First-principles data

ωB97M-V/SMD//B3LYP-D4 run on aqueous-phase Si–N bond breaking by HF in silicon nitride modeled by the Si(NH2)2F-NHSiH3 cluster, 6 further explicit waters, etchant at 1 mol/L, associative path (remark: this method missed its lab check) finished: IM3 adduct electronic energy (vs. free reactants) = -101.8 kJ/mol, electronic energy of the fourth transition state relative to the separated reactants (2 H transfers) = -99.5 kJ/mol, electronic energy of the fourth intermediate (an adduct) with respect to the isolated reactants = -171.6 kJ/mol, electronic energy of the fifth transition state relative to the separated reactants (H transfer) = -136.3 kJ/mol, electronic energy of the fifth intermediate (adduct) relative to the separated reactants = -138.7 kJ/mol, electronic energy of the sixth transition state relative to the separated reactants (H transfer) = -121.0 kJ/mol
ωB97M-V/SMD//B3LYP-D4 run on the aqueous cleavage of the Si-O bond of SiF3-OB(OH)2 (a cluster model of borosilicate glass) by water, 3 further explicit waters, in pure water, associative path (remark: this method missed its lab check) finished: IM3 adduct electronic energy (vs. free reactants) = -35.8 kJ/mol, electronic energy of TS4 (Si–O bond cleavage) relative to the separated reactants = -35.3 kJ/mol, relative electronic energy of the product complex (separated reactants set to zero) = -59.3 kJ/mol
ωB97M-V/SMD//B3LYP-D4 run on the aqueous cleavage of the Si-O bond of Si(NH2)(OH)2-OSiH3 (a cluster model of silicon oxynitride) by water (helped by H3PO4), 3 further explicit waters, etchant at 1 mol/L, associative path (remark: this method missed its lab check) finished: IM3 adduct electronic energy (vs. free reactants) = -64.7 kJ/mol, electronic energy of TS4 (Si–O bond cleavage) relative to the separated reactants = -40.2 kJ/mol, relative electronic energy of the product complex (separated reactants set to zero) = -53.2 kJ/mol
ωB97M-V/SMD//B3LYP-D4 run on Si-Si scission by HF2⁻(aq) (Si model cluster: SiH2(OH)-Si(OH)3), 3 further explicit waters, etchant at 1 mol/L, associative path (remark: this method missed its lab check) finished: electronic energy of the third intermediate relative to the separated reactants (with the bond broken and a new group on the center) = -22.5 kJ/mol, relative electronic energy of the H-transfer transition state TS4 (separated reactants as zero) = -21.8 kJ/mol, electronic energy of the fourth intermediate relative to the separated reactants (with the bond broken and a new group on the center) = -36.7 kJ/mol, electronic energy of the fifth transition state relative to the separated reactants (2 H transfers) = -12.2 kJ/mol, relative electronic energy of the product complex (separated reactants set to zero) = -226.1 kJ/mol
ωB97M-V/SMD//B3LYP-D4 run on Si–O bond cleavage in SiF3-OSi(OH)3 (a cluster model of SiO2) by HF together with H3O⁺ in aqueous solution, 3 further explicit waters, etchant at 1 mol/L, its parts already together, associative path (remark: this method missed its lab check) finished: IM3 adduct electronic energy (vs. free reactants) = -68.1 kJ/mol, electronic energy of TS4 (Si–O bond cleavage) relative to the separated reactants = -45.6 kJ/mol, relative electronic energy of the product complex (separated reactants set to zero) = -52.4 kJ/mol
ωB97M-V/SMD//B3LYP-D4 run on rupture of the Si–N bond of Si(NHSiH3)2F-NHSiH3 (a molecular model of silicon nitride) by a water molecule aided by the H2PO4⁻ anion under aqueous conditions, 3 further explicit waters, etchant at 1 mol/L, associative path (remark: this method missed its lab check) finished: IM3 adduct electronic energy (vs. free reactants) = -66.5 kJ/mol, electronic energy of the fourth intermediate (an adduct) with respect to the isolated reactants = -66.6 kJ/mol, electronic energy of TS4 (Si–N bond cleavage) relative to the separated reactants = -48.5 kJ/mol, relative electronic energy of the product complex (separated reactants set to zero) = -57.8 kJ/mol
ωB97M-V/SMD//B3LYP-D4 run on reaction of H2O2 with Ti(OH)3–OTi(OH)3 (model compound for TiO2) in water that cleaves the Ti–O linkage but not the reagent's O–O bond, 3 further explicit waters, etchant at 1 mol/L, a path on which the metal first binds the new group (remark: this method missed its lab check; includes the metal's uptake of water; the metal may hold too few waters; forms with a further bridge, which can be much lower, were left out) finished: electronic energy of the third intermediate relative to the separated reactants (with the bond whole and a new group other than water on the metal) = -112.5 kJ/mol, relative electronic energy of the H-transfer transition state TS4 (separated reactants as zero) = -40.4 kJ/mol, electronic energy of the fourth intermediate relative to the separated reactants (with the bond whole and a new group other than water on the metal) = -104.4 kJ/mol, electronic energy of TS5 (Ti–O bond cleavage) relative to the separated reactants = -67.0 kJ/mol, relative electronic energy of the product complex (separated reactants set to zero) = -84.8 kJ/mol
ωB97M-V/SMD//B3LYP-D4 run on the aqueous cleavage of the Si-N bond of Si(NH2)F2-N(SiH3)2 (a cluster model of silicon nitride) by acid hydrolysis with H3O⁺, 3 further explicit waters, etchant at 1 mol/L, associative path (remark: this method missed its lab check) finished: IM3 adduct electronic energy (vs. free reactants) = -91.0 kJ/mol, electronic energy of TS4 (Si–N bond cleavage) relative to the separated reactants = -55.7 kJ/mol, relative electronic energy of the product complex (separated reactants set to zero) = -126.9 kJ/mol
ωB97M-V/SMD//B3LYP-D4 run on aqueous-phase reaction of HF with SiH(NH2)2–NHSiH3 (hydrogen-rich nitride or polysilazane cluster model) that breaks the Si–N bond, 3 further explicit waters, etchant at 1 mol/L, associative path (remark: this method missed its lab check) finished: IM3 adduct electronic energy (vs. free reactants) = -145.5 kJ/mol, relative electronic energy of the H-transfer transition state TS4 (separated reactants as zero) = -106.0 kJ/mol, electronic energy of the fourth intermediate (an adduct) with respect to the isolated reactants = -107.7 kJ/mol, electronic energy of the fifth transition state relative to the separated reactants (Si-N breaks and H transfer) = -86.1 kJ/mol, relative electronic energy of the product complex (separated reactants set to zero) = -168.0 kJ/mol
ωB97M-V/SMD//B3LYP-D4 run on the aqueous cleavage of the Si-O bond of Si(NHSiH3)2(OH)-OSiH3 (a cluster model of silicon oxynitride) by acid hydrolysis with H3O⁺, 3 further explicit waters, etchant at 1 mol/L, associative path (remark: this method missed its lab check) finished: IM3 adduct electronic energy (vs. free reactants) = -66.7 kJ/mol, electronic energy of the fourth transition state relative to the separated reactants (2 H transfers) = -37.2 kJ/mol, electronic energy of the fourth intermediate (an adduct) with respect to the isolated reactants = -51.6 kJ/mol, electronic energy of TS5 (Si–O bond cleavage) relative to the separated reactants = -38.1 kJ/mol, relative electronic energy of the product complex (separated reactants set to zero) = -70.7 kJ/mol
ωB97M-V/SMD//B3LYP-D4 run on Si(OH)3-N(SiH3)2 + 2 HF reaction in water (Si–N cleavage, silicon nitride cluster model), 3 further explicit waters, etchant at 1 mol/L, its parts already together, associative path (remark: this method missed its lab check) finished: IM3 adduct electronic energy (vs. free reactants) = -40.6 kJ/mol, electronic energy of the fourth transition state relative to the separated reactants (Si-N breaks and 2 H transfers) = -24.3 kJ/mol, relative electronic energy of the product complex (separated reactants set to zero) = -78.5 kJ/mol
ωB97M-V/SMD//B3LYP-D4 run on the aqueous cleavage of the Si-N bond of Si(NH2)3-NHSi(CH3)3 (a cluster model of SiCN) by acid hydrolysis with H3O⁺, 3 further explicit waters, etchant at 1 mol/L, associative path (remark: this method missed its lab check) finished: IM3 adduct electronic energy (vs. free reactants) = -169.7 kJ/mol, relative electronic energy of the H-transfer transition state TS4 (separated reactants as zero) = -121.1 kJ/mol, electronic energy of the fourth intermediate (an adduct) with respect to the isolated reactants = -121.9 kJ/mol, electronic energy of the fifth transition state relative to the separated reactants (H transfer) = -106.8 kJ/mol, electronic energy of the fifth intermediate (adduct) relative to the separated reactants = -148.7 kJ/mol, relative electronic energy of the product complex (separated reactants set to zero) = -206.5 kJ/mol
ωB97M-V/SMD//B3LYP-D4 run on the aqueous cleavage of the Si-O bond of Si(OSiH3)2F-OSiH3 (a cluster model of SiO2) by water (helped by H3PO4), 3 further explicit waters, etchant at 1 mol/L, associative path (remark: this method missed its lab check) finished: IM3 adduct electronic energy (vs. free reactants) = -8.1 kJ/mol, electronic energy of TS4 (Si–O bond cleavage) relative to the separated reactants = -13.2 kJ/mol, relative electronic energy of the product complex (separated reactants set to zero) = -27.5 kJ/mol
ωB97M-V/SMD//B3LYP-D4 run on H3O⁺-assisted Si–O scission of Si(NHSiH3)2(OH)-OSiH3 (SiON cluster model) by HF in water, 3 further explicit waters, etchant at 1 mol/L, its parts already together, associative path (remark: this method missed its lab check) finished: IM3 adduct electronic energy (vs. free reactants) = -128.8 kJ/mol, electronic energy of the fourth transition state relative to the separated reactants (2 H transfers) = -92.6 kJ/mol, electronic energy of the fourth intermediate (an adduct) with respect to the isolated reactants = -107.2 kJ/mol, electronic energy of TS5 (Si–O bond cleavage) relative to the separated reactants = -86.6 kJ/mol, relative electronic energy of the product complex (separated reactants set to zero) = -107.6 kJ/mol
ωB97M-V/SMD//B3LYP-D4 run on the aqueous cleavage of the Si-O bond of Si(OSiH3)2(OH)-OSiH3 (a cluster model of SiO2) by water (helped by H2PO4⁻), 3 further explicit waters, etchant at 1 mol/L, associative path (remark: this method missed its lab check) finished: IM3 adduct electronic energy (vs. free reactants) = -14.7 kJ/mol, electronic energy of TS4 (Si–O bond cleavage) relative to the separated reactants = -8.8 kJ/mol, relative electronic energy of the product complex (separated reactants set to zero) = -36.0 kJ/mol
ωB97M-V/SMD//B3LYP-D4 run on reaction of H3O⁺(aq) with the SiBN model cluster Si(NH2)3-NHBH2 that hydrolyzes the Si–N bond, 3 further explicit waters, etchant at 1 mol/L, associative path (remark: this method missed its lab check) finished: IM3 adduct electronic energy (vs. free reactants) = -198.8 kJ/mol, electronic energy of the fourth transition state relative to the separated reactants (Si-N breaks and 3 H transfers) = -65.9 kJ/mol, relative electronic energy of the product complex (separated reactants set to zero) = -206.5 kJ/mol
ωB97M-V/SMD//B3LYP-D4 run on wet-etch step in which HF in water breaks the Si-O bond of the SiO2 cluster model Si(OSiH3)F2-OSiH3, 4 further explicit waters, etchant at 1 mol/L, associative path (remark: this method missed its lab check) finished: IM3 adduct electronic energy (vs. free reactants) = -56.6 kJ/mol, electronic energy of TS4 (Si–O bond cleavage) relative to the separated reactants = -35.8 kJ/mol, relative electronic energy of the product complex (separated reactants set to zero) = -52.3 kJ/mol
ωB97M-V/SMD//B3LYP-D4 run on aqueous cleavage of the Si-O bond of Si(OH)2-O in the ring Si(OH)2O(Si(OH)2O)3 (a cluster model of SiO2) by water, 3 further explicit waters, in pure water, associative path (remark: this method missed its lab check) finished: IM3 adduct electronic energy (vs. free reactants) = 5.3 kJ/mol, electronic energy of TS4 (Si–O bond cleavage) relative to the separated reactants = 5.5 kJ/mol, relative electronic energy of the product complex (separated reactants set to zero) = -49.2 kJ/mol
ωB97M-V/SMD//B3LYP-D4 run on the aqueous cleavage of the Si-O bond of SiF3-OB(OH)3⁻ (a cluster model of borosilicate glass) by HF with H3O⁺, 3 further explicit waters, etchant at 1 mol/L, its parts already together, associative path (remark: this method missed its lab check) finished: IM3 adduct electronic energy (vs. free reactants) = -134.0 kJ/mol, relative electronic energy of the H-transfer transition state TS4 (separated reactants as zero) = -113.4 kJ/mol, electronic energy of the fourth intermediate (an adduct) with respect to the isolated reactants = -113.8 kJ/mol, electronic energy of TS5 (Si–O bond cleavage) relative to the separated reactants = -99.1 kJ/mol, relative electronic energy of the product complex (separated reactants set to zero) = -119.3 kJ/mol
ωB97M-V/SMD//B3LYP-D4 run on neutral Si–N bond hydrolysis in Si(CH3)(NH2)2–NHSiH3 (SiCN cluster model) in water, 3 further explicit waters, in pure water, associative path (remark: this method missed its lab check) finished: IM3 adduct electronic energy (vs. free reactants) = -42.4 kJ/mol, electronic energy of TS4 (Si–N bond cleavage) relative to the separated reactants = -38.5 kJ/mol, relative electronic energy of the product complex (separated reactants set to zero) = -91.1 kJ/mol
ωB97M-V/SMD//B3LYP-D4 run on H2SO4-promoted Si–N hydrolysis of the silicon nitride model cluster Si(NH2)3-NHSiH3 in water, 3 further explicit waters, etchant at 1 mol/L, its parts already together, associative path (remark: this method missed its lab check) finished: IM3 adduct electronic energy (vs. free reactants) = -184.9 kJ/mol, electronic energy of the fourth transition state relative to the separated reactants (Si-O forms) = -153.1 kJ/mol, electronic energy of the fourth intermediate (an adduct) with respect to the isolated reactants = -188.3 kJ/mol, electronic energy of the fifth transition state relative to the separated reactants (H transfer) = -188.9 kJ/mol, electronic energy of the fifth intermediate (adduct) relative to the separated reactants = -195.6 kJ/mol, electronic energy of the sixth intermediate relative to the separated reactants (adduct) = -228.1 kJ/mol
ωB97M-V/SMD//B3LYP-D4 run on breaking of the Si-N bond by H2PO4⁻(aq) in SiN_x modeled as the cluster SiF3-N(SiH3)2, 3 further explicit waters, etchant at 1 mol/L, associative path (remark: this method missed its lab check) finished: IM3 adduct electronic energy (vs. free reactants) = -79.3 kJ/mol, relative electronic energy of the H-transfer transition state TS4 (separated reactants as zero) = -56.0 kJ/mol, electronic energy of the fourth intermediate (an adduct) with respect to the isolated reactants = -89.5 kJ/mol, electronic energy of the fifth intermediate (adduct) relative to the separated reactants = -100.0 kJ/mol, electronic energy of the sixth transition state relative to the separated reactants (Si-N breaks) = -80.2 kJ/mol, relative electronic energy of the product complex (separated reactants set to zero) = -98.5 kJ/mol
ωB97M-V/SMD//B3LYP-D4 run on SiF3-OSi(OH)3 + 2 HF reaction (aqueous, Si-O cleavage, SiO2 cluster model), 3 further explicit waters, etchant at 1 mol/L, its parts already together, associative path (remark: this method missed its lab check) finished: IM3 adduct electronic energy (vs. free reactants) = -100.1 kJ/mol, electronic energy of TS4 (Si–O bond cleavage) relative to the separated reactants = -81.7 kJ/mol, relative electronic energy of the product complex (separated reactants set to zero) = -91.1 kJ/mol
ωB97M-V/SMD//B3LYP-D4 run on wet-etch step in which HF in water breaks the Ge-O bond of the GeO2 cluster model Ge(OH)2F-OGe(OH)3, 3 further explicit waters, etchant at 1 mol/L, associative path (remark: this method missed its lab check) finished: IM3 adduct electronic energy (vs. free reactants) = -79.7 kJ/mol, relative electronic energy of the H-transfer transition state TS4 (separated reactants as zero) = -64.6 kJ/mol, electronic energy of the fourth intermediate (an adduct) with respect to the isolated reactants = -63.6 kJ/mol, electronic energy of the fifth transition state relative to the separated reactants (H transfer) = -53.3 kJ/mol, electronic energy of the fifth intermediate (adduct) relative to the separated reactants = -58.7 kJ/mol, electronic energy of the sixth transition state relative to the separated reactants (Ge-O breaks) = -57.4 kJ/mol